Calculated properties

As4Cd4CsK2Rb (space group C2/m, #12) / optB86b-vdW (remark: doubtful: it includes the strain energy of another functional's geometry) / energy relative to the composition-weighted average of RbKCd2As2 and CsKCd2As2 in their P-3m1 forms 2.674 meV/atom